1. strontium manganese technetium oxide (SrMnTc$_{2}$O$_{6}$) in R3, #146: r²SCAN+U cell volume per atom 11.8 Å³/atom